At the r2SCAN level, intermetallic ScZrNi$_4$Ga$_2$ (No. 187) shows a calculated electronic band gap of 0.00 eV.

At the HSE06 level, ZrAs$_2$O$_7$ (No. 14) shows a calculated electronic band gap of 6.12 eV.

According to HSE06, ordered Cs$_{1.5}$K$_{0.5}$CoCl$_4$ (No. 164) has a calculated electronic band gap of 4.63 eV.

According to HSE06, BaY$_2$Si$_3$O$_{10}$ (No. 11) has a calculated electronic band gap of 6.67 eV.